DFT results

Within DFT-HSE06, the (10-1) facet of double perovskite Sr2CaIrO6 (top layer O, then O and O, from the bulk band edges) is found to have an electron affinity of 4.63 eV.
Within r²SCAN+rVV10 with HSE06 band edges, a Se_Zn center in ordered Cd0.5Zn0.5Se [I-42d] (in the growth that favours it most) is found to have a formation energy with Fermi level at valence band top (charge +2) of 0.91 eV, a formation energy with Fermi level at valence band top (charge +1) of 1.09 eV, a formation energy with Fermi level at valence band top (charge 0) of 1.63 eV, a formation energy with Fermi level at valence band top (charge -1) of 3.33 eV and a formation energy with Fermi level at valence band top (charge -2) of 5.08 eV.
Within DFT-r2SCAN, the (110) facet of γ-Cu3Sn [Fm-3m] (top layer Cu3Sn, then Cu3Sn) is found to have a tensile surface stress averaged over directions of 2.6 N/m.
Within r²SCAN+rVV10 with HSE06 band edges, a v_Sb center in S7 Sb2 Ta2 [Imm2] (in the growth that favours it most) (remark: further charges may be stable) is found to have a formation energy with Fermi level in mid gap of 0.57 eV.